r2SCAN+rVV10 gives tetragonal KNaAlF₅ (P4/mmm, No. 123) an E_f of -3.47 eV/atom.
r²SCAN predicts that orthorhombic TiNbSi (Pnma, No. 62) has an E_f of -0.70 eV/atom.
r²SCAN predicts that cubic Tl(PF₆)Kr₂ (Fm3̄m, No. 225) has an E_f of -2.14 eV/atom.
GGA-PBE predicts that orthorhombic Ta₄WGe₃B (Cmcm, No. 63) has an E_f of -0.31 eV/atom.
GGA-PBE gives rhombohedral NaGd₃F₁₀ (R3, No. 146) an E_f of -3.75 eV/atom.
r²SCAN gives hexagonal LuZnSi (P6₃/mmc, No. 194) an E_f of -0.63 eV/atom.
r2SCAN+rVV10 gives triclinic MnV(BO₃)₂ (P1̄, No. 2) an E_f of -2.53 eV/atom.
r²SCAN gives Mg2P2O7·3H2O (P1) an E_f of -1.96 eV/atom.
r²SCAN gives hexagonal LaRhAs (P6₃/mmc, No. 194) an E_f of -1.26 eV/atom.
r2SCAN+rVV10 gives AgGaI4 (Pmn21) an E_f of -0.48 eV/atom.
In experiments on BiF3 (phase not stated), the formation enthalpy is -909.2 kJ/mol (298.15 K). GGA-PBE predicts that rhombohedral bismuth(III) fluoride (BiF₃) (R3̄, No. 148) has an E_f of -2.32 eV/atom.
r²SCAN gives tetragonal Sr₂CaF₆ (I4/mmm, No. 139) an E_f of -4.23 eV/atom.
GGA-PBE gives rhombohedral V₃HC₂O₂ (R3̄m, No. 166) an E_f of -1.09 eV/atom.
GGA-PBE gives trigonal AlCrSbO₆ (P3̄1c, No. 163) an E_f of -1.83 eV/atom.
r2SCAN+U predicts that tetragonal ErCrO₄ (I4₁/a, No. 88) has an E_f of -2.81 eV/atom.
r²SCAN predicts that 1T-PdSe2 (P-3m1) has an E_f of -0.31 eV/atom.
r2SCAN+rVV10 gives orthorhombic RbAuTe (Cmcm, No. 63) an E_f of -0.71 eV/atom.
r2SCAN+rVV10 predicts that monoclinic LuTh₂Te₇ (P2₁/m, No. 11) has an E_f of -1.27 eV/atom.
r2SCAN+U gives triclinic Ag₃Co₂F₇ (P1̄, No. 2) an E_f of -1.73 eV/atom.
GGA-PBE gives orthorhombic HfIrSi (Pnma, No. 62) an E_f of -1.08 eV/atom.
r²SCAN gives rhombohedral Mg₂NiIrO₆ (R3, No. 146) an E_f of -1.73 eV/atom.
GGA-PBE gives tetragonal PbCu₂O₄ (I4₁/a, No. 88) an E_f of -0.68 eV/atom.
vdW-DF3-opt2 gives monoclinic Bi₂CuS₂Cl₃ (C2/m, No. 12) an E_f of -0.75 eV/atom.
r2SCAN+rVV10 gives orthorhombic Bi₄Ni₅S₄ (Fmm2, No. 42) an E_f of -0.31 eV/atom.
r2SCAN+U+rVV10 gives trigonal AgMnRuBr₆ (P312, No. 149) an E_f of -0.67 eV/atom.
Measurements on Li2MoO4 (hexagonal, R-3) find a formation enthalpy of -1521 kJ/mol. r²SCAN gives orthorhombic lithium orthomolybdate (Li₂MoO₄) (Fddd, No. 70) (spin-restricted) an E_f of -2.28 eV/atom.
GGA-PBE predicts that hexagonal Sc₂CuP₂ (P6₃/mmc, No. 194) has an E_f of -1.19 eV/atom.
r2SCAN+rVV10 gives orthorhombic Rb₂MgSiS₄ (Fddd, No. 70) an E_f of -1.36 eV/atom.
r2SCAN+U predicts that monoclinic FeCrF₆ (P2₁/c, No. 14) has an E_f of -2.84 eV/atom.
r²SCAN gives CuZnF4 (P21/c) an E_f of -2.21 eV/atom.
HSEsol predicts that triclinic CsTlSn₂Se₆ (P1, No. 1) has an E_f of -0.56 eV/atom.
r²SCAN predicts that monoclinic V₂H₂O (C2/m, No. 12) has an E_f of -1.00 eV/atom.